Simulation summary

* InBi3O6 (space group R-3): hybrid DFT (HSE06) calculated band gap 3.3 eV